DFT results

CaRu2Ge2 [Fddd]; r2SCAN; unscreened plasma energy of free electrons: 1.61 eV; least unscreened plasma energy over polarisations: 1.14 eV; lowest plasmon: 17.15 eV; sunlight absorbed by an opaque piece: 54 %; daylight through a 10 nm film: 31 %; width of hyperbolic range: 0.13 eV
Ba2Ir3 [Cmce]; r2SCAN; resistivity times mean free path along worst axis: 579 ×10⁻¹⁶ Ω m²
monoclinic CsNaTlBr3 [P21/m, monoclinic]; r2SCAN with spin–orbit coupling; valence spin splitting: 0.00 meV; valence spin splitting coefficient α: 0.00 eV Å; conduction spin splitting: 0.00 meV; conduction spin splitting coefficient α: 0.00 eV Å
monoclinic RbSrVSe4 [P21/m, monoclinic]; r2SCAN+rVV10; mean Bader basin volume (Rb): 28.5 Å³; mean Bader basin volume (Sr): 19.6 Å³; mean Bader basin volume (V): 10.6 Å³; mean Bader basin volume (Se): 38.2 Å³
monoclinic ordered Ga0.5Al0.5S [C2/c, monoclinic]; r2SCAN+rVV10; mean Bader basin volume (Ga): 24.4 Å³; mean Bader basin volume (Al): 5.1 Å³; mean Bader basin volume (S): 31.8 Å³
monoclinic Ag4SiS4 [C2, monoclinic]; r2SCAN; formation energy: -0.29 eV/atom
NbIr3 [Pm-3m]; r2SCAN; shear modulus: 223 GPa; Young's modulus: 548 GPa; Poisson ratio: 0.23; density: 18.8 g/cm³; hydrostatic bulk modulus: 339 GPa; universal anisotropy index: 0.24 [measured: density 18.8 g/cm³ (L12)]
monoclinic Ag6Se2S [C2/c, monoclinic]; r2SCAN; electron effective mass: 0.33 m_e
hexagonal MoAt3 [P63/mcm, hexagonal]; r2SCAN with spin–orbit coupling; magnetic anisotropy constant: 1.45 MJ/m³; magnetic anisotropy energy: 1.4 meV per magnetic atom
rhombohedral AgMgIn4Se8 [R3m, rhombohedral]; r2SCAN+rVV10; electrons per atom (filled shells, Ag 4d): 9.7; band centre from the Fermi level (filled shells, Ag 4d): -3.52 eV; electrons per atom (filled shells, In 5s): 1.0; band centre from the Fermi level (filled shells, In 5s): -5.90 eV; electrons per atom (filled shells, In 5p): 1.6; electrons per atom (filled shells, Se 4p): 4.7
monoclinic TiVW4 [C2/m, monoclinic]; r2SCAN; electrons per atom (filled shells, Ti 3d): 2.9; band centre from the Fermi level (filled shells, Ti 3d): -1.73 eV; electrons per atom (filled shells, V 3d): 3.9; band centre from the Fermi level (filled shells, V 3d): -1.53 eV; electrons per atom (filled shells, W 5d): 5.0; band centre from the Fermi level (filled shells, W 5d): -2.45 eV
tetragonal Nb2Rh9Ga [P4/mmm, tetragonal]; r2SCAN; volume: 14.2 Å³/atom
monoclinic Ba2In2Sn2As [C2/m, monoclinic]; r2SCAN; electrons per atom (filled shells, Ba 5p): 6.0; band centre from the Fermi level (filled shells, Ba 5p): -13.79 eV; electrons per atom (filled shells, In 5s): 1.4; band centre from the Fermi level (filled shells, In 5s): -4.68 eV; electrons per atom (filled shells, In 5p): 1.8; electrons per atom (filled shells, Sn 5s): 1.6
triclinic Ni2Pd5Au2 [P-1, triclinic]; r2SCAN; resistivity times mean free path along worst axis: 13.7 ×10⁻¹⁶ Ω m²; spin polarisation of current: 51 %
monoclinic Pd3PtAu [P21/c, monoclinic]; r2SCAN; states at the Fermi level: 1.15 per eV per atom
tetragonal Ti5TaSn2 [P-4m2, tetragonal]; r2SCAN; field gradient Vzz (Ta): 9.93 ×10²¹ V/m²; field gradient's asymmetry (Ta): 0.00; quadrupole coupling size (Ta): 761 MHz; highest NQR line (Ta): 163 MHz; field gradient Vzz (Sn): 0.87 ×10²¹ V/m²; field gradient's asymmetry (Sn): 0.72
monoclinic NaAlP2O7 [P21/c, monoclinic]; r2SCAN; distance to the next valence band: 0.05 eV
monoclinic HfV2Se6 [C2/m, monoclinic]; HSE06; theoretical band gap: 0.00 eV
trigonal RbVWO6 [P312, trigonal]; r2SCAN; electrons per atom (filled shells, Rb 4p): 6.0; band centre from the valence band top (filled shells, Rb 4p): -7.89 eV; electrons per atom (filled shells, V 3d): 2.8; band centre from the valence band top (filled shells, V 3d): -3.52 eV; electrons per atom (filled shells, W 5d): 3.0; band centre from the valence band top (filled shells, W 5d): -4.27 eV
SrCu2 [I41/amd]; r2SCAN; width of hyperbolic range: 0.00 eV; mean interband ε2 from 800 to 2500 nm: 26
hexagonal Co2TiSn [P63/mmc, hexagonal]; r2SCAN; interband ε2 (0.5 eV): 6.5; interband ε2 (0.75 eV): 7.2; interband ε2 (1 eV): 27; interband ε2 (1.25 eV): 28; interband ε2 (1.5 eV): 33; interband ε2 (2 eV): 26
tetragonal NbV4Mn5 [P4/mmm, tetragonal]; r2SCAN; resistivity times mean free path along worst axis: 334 ×10⁻¹⁶ Ω m²
rhombohedral YBiCr2O6 [R3, rhombohedral]; r2SCAN+U; nearest neighbours (Cr–O): 1.97 Å; nearest neighbours (Y–O): 2.27 Å; nearest neighbours (Bi–O): 2.36 Å
trigonal Ba3Lu2WO9 [P-3m1, trigonal]; r2SCAN shifted to the HSE06 gap; refractive index at long wavelengths: 2.05; electronic permittivity: 4.22; refractive index at 589 nm: 2.10; birefringence at long wavelengths: 0.003; birefringence at 589 nm: 0.004; Abbe number: 29